wurtzite Al$_{0.67}$Sc$_{0.33}$N(0001) film sandwiched between two Mo(110) electrodes under short-circuit boundary conditions, 8 cation planes thick, ordered alloy with zigzag chains of the rarer cation, bcc Mo strained to fit the film, abrupt single-domain model, with Hf in place of all the outermost cations at its top interface, polarized away from the top interface | PBEsol with a finer k-mesh on r2SCAN+rVV10 geometries (remark: the same calculation in HSE06 missed its lab check) | Φ$_n$ (P pointing away from the interface) 0.74 eV | E$_C$ − E$_F$ at the interface that the polarisation points towards 1.17 eV | E$_F$ − E$_V$ at the interface that the polarisation points away from 2.08 eV | hole Schottky barrier height with polarization pointing toward the interface 1.66 eV
polar Pca2_1 Hf$_{0.5}$Zr$_{0.5}$O$_2$(001) slab between the Ta faces of two TaN(111) electrodes shorted together, 8 cation planes thick, ordered alloy, rock-salt TaN strained to fit the film, abrupt single-domain model, polarization counted from cubic fluorite, with 1/2 F added for each outermost cation at its top interface, polarized toward the top interface | PBEsol on r2SCAN+rVV10 geometries (remark: the same calculation in HSE06 missed its lab check; an electrode reconstructed) | Φ$_n$ (P pointing away from the interface) 0.82 eV | E$_C$ − E$_F$ at the interface that the polarisation points towards 0.71 eV | E$_F$ − E$_V$ at the interface that the polarisation points away from 3.23 eV | hole Schottky barrier height with polarization pointing toward the interface 3.34 eV
polar Pca2_1 Hf$_{0.5}$Zr$_{0.5}$O$_2$(001) slab between the Ti faces of two TiN(111) electrodes shorted together, 8 cation planes thick, ordered alloy, rock-salt TiN strained to fit the film, abrupt single-domain model, polarization counted from cubic fluorite, with 1/6 O added for each outermost cation at its top interface, polarized away from the top interface | TASK on r2SCAN+rVV10 geometries (remark: the same calculation in HSE06 missed its lab check; the film became distorted at an interface) | E$_C$ − E$_F$ at the interface that the polarisation points towards 0.51 eV
shorted metal/ferroelectric/metal capacitor with a tetragonal BaTiO$_3$ (001) film (space group P4mm) between a SrO-ended SrRuO$_3$(001) bottom contact and an Ir(001) top contact, 17 cation planes thick, ending in TiO2, cubic perovskite SrRuO3 and fcc Ir strained to fit the film, abrupt single-domain model, polarized away from the top interface, reached by spontaneous reversal from the opposite polarity | PBEsol with a finer k-mesh on r2SCAN+rVV10 geometries (remark: the same calculation in HSE06 missed its lab check; sensitive to spin; a band edge is near the Fermi level in r2SCAN+rVV10, so carriers may spill into the film) | Φ$_n$ (P pointing away from the interface) 0.28 eV | E$_C$ − E$_F$ at the interface that the polarisation points towards 0.03 eV | E$_F$ − E$_V$ at the interface that the polarisation points away from 1.54 eV | hole Schottky barrier height with polarization pointing toward the interface 1.79 eV
(001)-oriented polar orthorhombic Hf$_{0.5}$Zr$_{0.5}$O$_2$ (space group Pca2_1) between short-circuited (110)-oriented molybdenum electrodes, 8 cation planes thick, ordered alloy, bcc Mo strained to fit the film, abrupt single-domain model, polarization counted from cubic fluorite, with Mo in place of all the outermost cations and 1 O added for each outermost cation at its top interface, polarized toward the top interface | LDA on r2SCAN+rVV10 geometries (remark: the same calculation in HSE06 missed its lab check) | Φ$_n$ (P pointing away from the interface) 1.34 eV | E$_C$ − E$_F$ at the interface that the polarisation points towards 1.94 eV | E$_F$ − E$_V$ at the interface that the polarisation points away from 2.67 eV | hole Schottky barrier height with polarization pointing toward the interface 2.06 eV
polar Pca2_1 ZrO$_2$(001) slab between the Ti faces of two TiN(111) electrodes shorted together, 8 cation planes thick, rock-salt TiN strained to fit the film, abrupt single-domain model, polarization counted from cubic fluorite, with 1/2 H added for each outermost cation at its top interface, polarized toward the top interface | HSE06 band edges on the r2SCAN+rVV10 line-up (remark: this method missed its lab check) | Φ$_n$ (P pointing away from the interface) 1.32 eV | E$_C$ − E$_F$ at the interface that the polarisation points towards 1.06 eV | E$_F$ − E$_V$ at the interface that the polarisation points away from 4.23 eV | hole Schottky barrier height with polarization pointing toward the interface 4.49 eV
(001)-oriented polar orthorhombic Hf$_{0.5}$Zr$_{0.5}$O$_2$ (space group Pca2_1) between short-circuited (110)-oriented tungsten electrodes, 8 cation planes thick, ordered alloy, bcc W strained to fit the film, abrupt single-domain model, polarization counted from cubic fluorite, with Ta in place of the metal of the electrode's first plane at its top interface, polarized away from the top interface | PBEsol on r2SCAN+rVV10 geometries (remark: the same calculation in HSE06 missed its lab check) | Φ$_n$ (P pointing away from the interface) 1.14 eV | E$_C$ − E$_F$ at the interface that the polarisation points towards 1.74 eV | E$_F$ − E$_V$ at the interface that the polarisation points away from 2.91 eV | hole Schottky barrier height with polarization pointing toward the interface 2.32 eV
wurtzite-structured Zn$_{0.67}$Mg$_{0.33}$O(0001) thin film with hafnium (0001) top and bottom electrodes shorted together, 8 cation planes thick, ordered alloy with zigzag chains of the rarer cation, hcp Hf strained to fit the film, single domain | LDA on r2SCAN+rVV10 geometries (remark: the same calculation in HSE06 missed its lab check; an interface reacted; a band edge is near the Fermi level in r2SCAN+rVV10, so carriers may spill into the film) | Φ$_n$ (P pointing away from the interface) -0.60 eV | E$_C$ − E$_F$ at the interface that the polarisation points towards -0.47 eV | E$_F$ − E$_V$ at the interface that the polarisation points away from 2.26 eV | hole Schottky barrier height with polarization pointing toward the interface 2.13 eV
Pca2_1 HfO$_2$(111) ferroelectric capacitor with Pd(111) electrodes under short-circuit boundary conditions, 6 cation planes thick, fcc Pd strained to fit the film, abrupt single-domain model, polarization counted from cubic fluorite | spin-polarized r2SCAN+rVV10 on geometries relaxed without spin (remark: the same calculation in HSE06 missed its lab check) | Φ$_n$ (P pointing away from the interface) 2.64 eV | E$_C$ − E$_F$ at the interface that the polarisation points towards 2.46 eV | E$_F$ − E$_V$ at the interface that the polarisation points away from 2.30 eV | hole Schottky barrier height with polarization pointing toward the interface 2.47 eV
(111)-oriented polar orthorhombic HfO$_2$ (space group Pca2_1) between short-circuited (0001)-oriented ruthenium electrodes, 6 cation planes thick, hcp Ru strained to fit the film, abrupt single-domain model, polarization counted from cubic fluorite, with 1/2 H added for each outermost cation at its top interface, polarized away from the top interface | r2SCAN+rVV10 (remark: the same calculation in HSE06 missed its lab check) | Φ$_n$ (P pointing away from the interface) 2.27 eV | E$_C$ − E$_F$ at the interface that the polarisation points towards 2.33 eV | E$_F$ − E$_V$ at the interface that the polarisation points away from 2.68 eV | hole Schottky barrier height with polarization pointing toward the interface 2.61 eV
VN/Zn$_{0.67}$Mg$_{0.33}$O/VN stack in short circuit ((0001)-oriented wurtzite film, N-terminated (111) electrodes), 8 cation planes thick, ordered alloy with zigzag chains of the rarer cation, rock-salt VN strained to fit the film, abrupt single-domain model | LDA on r2SCAN+rVV10 geometries (remark: the same calculation in HSE06 missed its lab check; an electrode reconstructed; a band edge may be pinned at the Fermi level) | Φ$_n$ (P pointing away from the interface) 0.10 eV | E$_C$ − E$_F$ at the interface that the polarisation points towards 0.47 eV | E$_F$ − E$_V$ at the interface that the polarisation points away from 1.56 eV | hole Schottky barrier height with polarization pointing toward the interface 1.19 eV
wurtzite Al$_{0.67}$Sc$_{0.33}$N(0001) film sandwiched between two W(110) electrodes under short-circuit boundary conditions, 8 cation planes thick, ordered alloy with zigzag chains of the rarer cation, bcc W strained to fit the film, abrupt single-domain model, with 2/3 N added for each outermost cation at its top interface, polarized away from the top interface | LDA on r2SCAN+rVV10 geometries (remark: the same calculation in HSE06 missed its lab check; an electrode reconstructed) | Φ$_n$ (P pointing away from the interface) 1.55 eV | E$_C$ − E$_F$ at the interface that the polarisation points towards 1.10 eV | E$_F$ − E$_V$ at the interface that the polarisation points away from 1.16 eV | hole Schottky barrier height with polarization pointing toward the interface 1.61 eV
wurtzite AlN(0001) film sandwiched between two Pt(111) electrodes under short-circuit boundary conditions, 8 cation planes thick, fcc Pt strained to fit the film, abrupt single-domain model, with 1 N removed and 1 O added for each outermost cation at its top interface, polarized away from the top interface | PBEsol with a finer k-mesh on r2SCAN+rVV10 geometries (remark: the same calculation in HSE06 missed its lab check; an electrode reconstructed) | Φ$_n$ (P pointing away from the interface) 2.39 eV | E$_C$ − E$_F$ at the interface that the polarisation points towards 2.98 eV | E$_F$ − E$_V$ at the interface that the polarisation points away from 1.85 eV | hole Schottky barrier height with polarization pointing toward the interface 1.26 eV
a shorted capacitor of polar (Pca21) HfO2 (111) between V(111) electrodes, 6 cation planes thick, bcc V strained to fit the film, abrupt single-domain model, polarization counted from cubic fluorite | PBEsol with a finer k-mesh on r2SCAN+rVV10 geometries (remark: the same calculation in HSE06 missed its lab check; an electrode reconstructed) | Φ$_n$ (P pointing away from the interface) 1.08 eV | E$_C$ − E$_F$ at the interface that the polarisation points towards 1.23 eV | E$_F$ − E$_V$ at the interface that the polarisation points away from 3.28 eV | hole Schottky barrier height with polarization pointing toward the interface 3.13 eV
wurtzite-structured Al$_{0.67}$Sc$_{0.33}$N(0001) thin film with cobalt (0001) top and bottom electrodes shorted together, 8 cation planes thick, ordered alloy with zigzag chains of the rarer cation, hcp Co strained to fit the film, abrupt single-domain model | LDA on r2SCAN+rVV10 geometries (remark: the same calculation in HSE06 missed its lab check; an electrode reconstructed) | Φ$_n$ (P pointing away from the interface) 1.18 eV | E$_C$ − E$_F$ at the interface that the polarisation points towards 1.23 eV | E$_F$ − E$_V$ at the interface that the polarisation points away from 1.60 eV | hole Schottky barrier height with polarization pointing toward the interface 1.54 eV
a shorted capacitor of tetragonal (P42/nmc) HfO2 (100) between Ir(110) electrodes, 8 cation planes thick, clamped to the polar phase's lattice, pseudocubic indices, fourfold axis in the plane along the polar phase's long axis, fcc Ir strained to fit the film, abrupt single-domain model | r2SCAN+rVV10 (remark: the same calculation in HSE06 missed its lab check) | mean electron SBH of the two contacts 2.21 eV | E$_F$ − E$_{VBM}$ (mean of both interfaces) 2.91 eV